Calculations on Vac_Ta× in Ru3TaB (No. 221) (35-atom cell, from the pure elements) with PET-OMAD-S (machine-learned potential) yield a ΔEf of 4.50 eV. With HSE06, we obtain for the (101) surface of ThFe2Ge2 (I4/mmm) (11.3 Å film) a net magnetic moment μ of 1.03 μB per atom. With r²SCAN-L, we obtain for the (100) surface of MgZr2In (I4/mmm) (10.9 Å film) a work function Φ of 3.79 eV. Calculations on the (010) surface of SrWO4 (P2/c) (17.3 Å film) with PBEsol yield a surface energy of 0.51 J/m2. With PET-OMAD-S (machine-learned potential), we obtain for Cl_S in PdSeS (No. 156) (1 in 9) (remark: doubtful: it includes the strain energy of another functional's geometry) a substitution energy E_sub of -0.11 eV. Calculations on InTi2Ba3O9 (No. 164) with r2SCAN yield a density of electronic states g(E) within roughly 0.4 eV on either side of the Fermi level of 0.455 states/eV per atom, a spin polarization ratio near the Fermi energy of -45.09 % and a largest local magnetic moment (spin contribution) of 0.234 Bohr magnetons. When Al2SiO5 (Pnnm) is measured, the formation enthalpy is -2590 kJ/mol (andalusite, 298 K). Calculations on andalusite (Al2SiO5) with TPSS (remark: doubtful: it includes the strain energy of another functional's geometry) yield a formation enthalpy of -3.04 eV per atom. With PET-OMat-S (machine-learned potential), we obtain for Sc6ZnTe2 (P-62m) an incompressibility of 69 GPa. With HSEsol, we obtain for In_Nb× in InFe2Nb (No. 225) (32-atom cell) a density of electronic states g(E) within roughly 0.4 eV on either side of the Fermi level of 0.336 states/eV per atom. With r2SCAN, we obtain for BiPd3 (100) (No. 51) (21.1 Å film) a work function Φ of 4.54 eV. With MACE-MPA-0 (machine-learned potential), we obtain for Zr_La (site 1 of 2) in SnZnLa (No. 194) (1 in 12) a substitution energy E_sub of 1.80 eV. Calculations on a film with its surfaces parallel to the (001) planes of AlCuV (about 8 Å thick) with r2SCAN yield a calculated bandgap of 0.00 eV. With MACE-MPA-0 (machine-learned potential), we obtain for Cu2AuLa (No. 160) a wavenumber of the lowest-lying optical phonon at the Brillouin zone centre (negative if imaginary) of 72.89 cm⁻¹. Calculations on Vac_Ge× (site 2 of 2) in 4H-GeC (32-atom cell) with r2SCAN yield a mean outward NN displacement Δr around the defect of 0.208 Å and a maximum atomic displacement in the host lattice of 0.222 Å. With rev-vdW-DF2, we obtain for H_i× in ZrHf3Se6Te2 (No. 10) (24-atom cell, from the pure elements) (remark: doubtful: it includes the strain energy of another functional's geometry) a ΔEf of 0.77 eV. With PBEsol, we obtain for CoFr2F6 (No. 225) (remark: doubtful) an incompressibility of 18 GPa. Calculations on the (110) surface of CrPt5 (P4/mmm) (7.7 Å film) with MGGAC yield a density of electronic states g(E) within roughly 0.2 eV on either side of the Fermi level of 0.981 states/eV per atom, a spin polarization ratio near the Fermi energy of 28.47 % and a largest local magnetic moment (spin contribution) of 3.819 Bohr magnetons. Calculations on a neutral Pt-on-Fe antisite in Fe4Pt3Pd (P4/mmm) (32-atom cell) with r2SCAN yield a mean outward NN displacement Δr around the defect of 0.021 Å and a maximum atomic displacement in the host lattice of 0.050 Å. Calculations on Pb_Ge in Ti2Ge (No. 139) (1 in 10) with HSE12s yield a density of electronic states g(E) within roughly 0.4 eV on either side of the Fermi level of 0.788 states/eV per atom. Calculations on In_Si in Cu2SiS3 (No. 36) (1 in 6) with r2SCAN yield a length of lattice vector a of 11.00 Å, a lattice parameter b of 6.383 Å, a c of 6.110 Å, a doped-site bond distance d_avg, averaged over the 4 nearest neighbours of 2.442 Å and a per-atom volume change ΔV/V0 of 2.454 %. With B1WC, we obtain for VSc3O6 (No. 148) (remark: doubtful) a calculated largest eigenvalue gap in the neighborhood of the Fermi level of 2.235 eV. With PBEsol, we obtain for RuSn4 (Ccce) a length of lattice vector a of 6.234 Å, a lattice parameter b of 11.79 Å, a c of 6.183 Å, a mass density of 8.418 g cm⁻³, an average distance from each atom to its closest neighbor of 2.725 Å and a shortest interatomic distance d_min of 2.725 Å. With r2SCAN, we obtain for Co6Mg3AlSi2 (Immm) a transverse acoustic velocity vT in polycrystalline form of 4.439 km/s and a Debye temperature derived from elastic moduli of 648.3 K. With r²SCAN+SOC, we obtain for ZnAgMg2Ba (100) (No. 107) (6.8 Å film) a work function Φ of 3.08 eV.